| compound | symmetry | method | result |
|---|---|---|---|
| C24H34Cl2N4NiO4P2S4 | P-1 | r2SCAN+rVV10 | per-atom electron population of the occupied C(2p) states 2.8; occupied C 2p band centre relative to the VBM -5.92 eV; per-atom electron population of the occupied P(3p) states 1.3; occupied P 3p band centre relative to the VBM -6.84 eV; per-atom electron population of the occupied O(2p) states 4.4; occupied O 2p band centre relative to the VBM -5.48 eV |
| Br2La4PtRh | P2/m | r2SCAN+rVV10 | per-atom electron population of the occupied Pt(5d) states 8.8; platinum 5d band centre (filled states only, Fermi level at zero) -4.13 eV; per-atom electron population of the occupied Br(4p) states 5.4; bromine 4p band centre (filled states only, Fermi level at zero) -5.92 eV |
| BiCrO3 | P21/c | r2SCAN+U | per-atom electron population of the occupied O(2p) states 5.0; occupied O 2p band centre relative to the VBM -3.60 eV |
| Ga2IrTi5 | I4/mmm | r²SCAN | per-atom electron population of the occupied Ga(4p) states 2.6; gallium 4p band centre (filled states only, Fermi level at zero) -3.00 eV |
| AlBa2Sn3 | Cm | r²SCAN | per-atom electron population of the occupied Sn(5p) states 3.2; tin 5p band centre (filled states only, Fermi level at zero) -2.43 eV |
| BCaRu | P-6m2 | r²SCAN | per-atom electron population of the occupied Ru(4d) states 7.6; ruthenium 4d band centre (filled states only, Fermi level at zero) -2.28 eV; per-atom electron population of the occupied B(2p) states 2.5; boron 2p band centre (filled states only, Fermi level at zero) -3.07 eV |
| Li2ZnCl4 (lithium zinc chloride) | Fd-3m | r²SCAN | per-atom electron population of the occupied Zn(3d) states 10; occupied Zn 3d band centre relative to the VBM -4.91 eV; per-atom electron population of the occupied Cl(3p) states 5.7; occupied Cl 3p band centre relative to the VBM -1.37 eV |
| CZn2Zr2 | R-3m | r²SCAN | per-atom electron population of the occupied Zr(4d) states 3.1; zirconium 4d band centre (filled states only, Fermi level at zero) -2.50 eV; per-atom electron population of the occupied Zn(3d) states 10; zinc 3d band centre (filled states only, Fermi level at zero) -7.63 eV; per-atom electron population of the occupied C(2p) states 3.2; carbon 2p band centre (filled states only, Fermi level at zero) -3.35 eV |
| BaP14Zn | Pnma | r²SCAN | per-atom electron population of the occupied Ba(5p) states 6.0; occupied Ba 5p band centre relative to the VBM -12.93 eV; per-atom electron population of the occupied Zn(3d) states 10; occupied Zn 3d band centre relative to the VBM -6.80 eV; per-atom electron population of the occupied P(3p) states 3.5; occupied P 3p band centre relative to the VBM -3.91 eV |
| AuGa3V12 | Pmmm | r²SCAN | per-atom electron population of the occupied V(3d) states 4.0; vanadium 3d band centre (filled states only, Fermi level at zero) -1.52 eV; per-atom electron population of the occupied Au(5d) states 9.4; gold 5d band centre (filled states only, Fermi level at zero) -6.08 eV; per-atom electron population of the occupied Ga(4s) states 1.2; gallium 4s band centre (filled states only, Fermi level at zero) -7.29 eV |
| Rb2UCl6 (dirubidium uranium hexachloride) | P21/c | r2SCAN+U | per-atom electron population of the occupied Rb(4p) states 6.0; occupied Rb 4p band centre relative to the VBM -9.78 eV; per-atom electron population of the occupied U(6d) states 2.2; per-atom electron population of the occupied U(5f) states 2.8; occupied U 5f band centre relative to the VBM -0.79 eV; per-atom electron population of the occupied Cl(3p) states 5.4 |
| BaGeO3 (barium metagermanate) | P212121 | r²SCAN | per-atom electron population of the occupied O(2p) states 5.1; occupied O 2p band centre relative to the VBM -1.54 eV |
| Ag2Ga2Y5 | Cmce | r²SCAN | per-atom electron population of the occupied Y(4d) states 2.0; yttrium 4d band centre (filled states only, Fermi level at zero) -1.54 eV; per-atom electron population of the occupied Ag(4d) states 9.7; silver 4d band centre (filled states only, Fermi level at zero) -5.15 eV; per-atom electron population of the occupied Ga(4s) states 1.1; gallium 4s band centre (filled states only, Fermi level at zero) -6.23 eV |
| Au3Pd4Zr | I4/mmm | r²SCAN | per-atom electron population of the occupied Zr(4d) states 2.8; zirconium 4d band centre (filled states only, Fermi level at zero) -3.40 eV; per-atom electron population of the occupied Pd(4d) states 9.3; palladium 4d band centre (filled states only, Fermi level at zero) -2.86 eV; per-atom electron population of the occupied Au(5d) states 9.7; gold 5d band centre (filled states only, Fermi level at zero) -4.45 eV |
| ScSn6V6 | P6/mmm | r²SCAN | per-atom electron population of the occupied Sc(3d) states 2.0; scandium 3d band centre (filled states only, Fermi level at zero) -1.67 eV; per-atom electron population of the occupied V(3d) states 4.0; vanadium 3d band centre (filled states only, Fermi level at zero) -1.53 eV; per-atom electron population of the occupied Sn(5s) states 1.4; tin 5s band centre (filled states only, Fermi level at zero) -7.79 eV |
| Zr2Cu2Ga3 | Cmcm | r²SCAN | per-atom electron population of the occupied Zr(4d) states 3.0; zirconium 4d band centre (filled states only, Fermi level at zero) -1.92 eV; per-atom electron population of the occupied Cu(3d) states 9.7; copper 3d band centre (filled states only, Fermi level at zero) -3.35 eV; per-atom electron population of the occupied Ga(4s) states 1.1; gallium 4s band centre (filled states only, Fermi level at zero) -6.98 eV |